DFT results

Crystal; Symmetry; Functional; Electric field gradient Vzz at Ir [×10²¹ V/m²]; EFG asymmetry (Ir); Ir quadrupolar coupling constant CQ (absolute value) [MHz]; Position of the highest-frequency peak in the iridium NQR spectrum [MHz]; Electric field gradient Vzz at Pt [×10²¹ V/m²]; EFG asymmetry (Pt)
IrPtBi4; P2/m; r2SCAN+rVV10; -10.8; 0.31; 213; 108; -10.5; 0.43